Task: estimate the r2SCAN result for magnesium disulfate (MgS<sub>2</sub>O<sub>7</sub>) [No. 2].
Answer: r2SCAN-BTE phonon thermal conductivity at 300 K, maximised over all directions 2.42 W/m·K

Q: What does r²SCAN+rVV10 give for tetraindium triselenide (In<sub>4</sub>Se<sub>3</sub>) [No. 58]?
A: The r2SCAN-BTE phonon thermal conductivity at 300 K, maximised over all directions is 1.20 W/m·K.

Q: What does r²SCAN+rVV10 give for MgCu2SiTe4 [No. 121]?
A: The r2SCAN-BTE phonon thermal conductivity at 300 K, maximised over all directions is 6.52 W/m·K.

Task: estimate the r²SCAN+rVV10 result for FeAsTe [No. 14].
Answer: r2SCAN-BTE phonon thermal conductivity at 300 K, maximised over all directions 21.40 W/m·K

Q: What does r2SCAN give for tetragonal TmAgTe2?
A: The r2SCAN-BTE phonon thermal conductivity at 300 K, maximised over all directions is 1.12 W/m·K.

Task: estimate the r2SCAN result for Y<sub>2</sub>SiTe [No. 141] (temperature: 300) (remark: without scattering by electrons; metallic, and in good metals electrons carry most of the heat; the lattice part leaves out scattering by electrons, so may be too high).
Answer: r2SCAN-BTE phonon thermal conductivity at 300 K, maximised over all directions 12.86 W/m·K, κ<sub>L</sub> (avg., isotopically pure, 300 K, r2SCAN-BTE) 11.82 W/m·K, κ<sub>ph</sub>,a (300 K, r2SCAN BTE) 12.86 W/m·K, lattice contribution to the thermal conductivity along b at 300 K (Boltzmann transport, r2SCAN meta-GGA) 12.86 W/m·K and c-axis lattice thermal conductivity at 300 K from the Boltzmann transport equation with r2SCAN 8.80 W/m·K

Task: estimate the r²SCAN+rVV10 result for CuPt-ordered Ga<sub>0.5</sub>Al<sub>0.5</sub>As.
Answer: r2SCAN-BTE phonon thermal conductivity at 300 K, maximised over all directions 46.26 W/m·K

Q: What does r2SCAN give for chalcopyrite BeGeAs<sub>2</sub>?
A: The r2SCAN-BTE phonon thermal conductivity at 300 K, maximised over all directions is 46.46 W/m·K and the lattice thermal conductivity enhancement on isotopic purification at 300 K (r2SCAN) is 5.92 %.

Task: estimate the r2SCAN result for Ruddlesden-Popper Ba<sub>2</sub>ZrO<sub>4</sub> [No. 139].
Answer: r2SCAN-BTE phonon thermal conductivity at 300 K, maximised over all directions 3.95 W/m·K

Task: estimate the r2SCAN result for Cu2GeS3 [Cmc21] (temperature: 300).
Answer: r2SCAN-BTE phonon thermal conductivity at 300 K, maximised over all directions 6.74 W/m·K, κ<sub>L</sub> (avg., isotopically pure, 300 K, r2SCAN-BTE) 6.62 W/m·K, fractional four-phonon contribution to the inverse lifetime of heat-carrying phonons at 300 K from Boltzmann transport theory at the r2SCAN level 13.6 %, phonon mean free path at 50% cumulative lattice thermal conductivity at 300 K (BTE, r2SCAN) 143.3 nm, κ<sub>ph</sub>,a (300 K, r2SCAN BTE) 6.46 W/m·K and lattice contribution to the thermal conductivity along b at 300 K (Boltzmann transport, r2SCAN meta-GGA) 6.53 W/m·K
When Cu2GeS3 (high-temperature modification, F-43m) is measured, the thermal conductivity is 1.2 W/(m K) (sample with excess chalcogen).

Task: estimate the r²SCAN+rVV10 result for magnesium beryllium selenide (MgBeSe<sub>2</sub>) [No. 122].
Answer: r2SCAN-BTE phonon thermal conductivity at 300 K, maximised over all directions 19.42 W/m·K

Q: What does r²SCAN+rVV10 give for 2H-SnS2 [P-3m1]?
A: The r2SCAN-BTE phonon thermal conductivity at 300 K, maximised over all directions is 16.15 W/m·K.